Calculated properties

## OII-hafnia, -2.4% isotropic strain within the (001) plane
LDA results
E_strain: 18.04 meV/atom
average in-plane stress (tensile positive): -13.19 GPa

## ZrAuIn2 in P4/mmm, No. 123
r2SCAN results
density of states N(E) averaged over approximately E_F ± 0.2 eV: 0.394 states/eV per atom
average v_F: 6.087 10⁵ m/s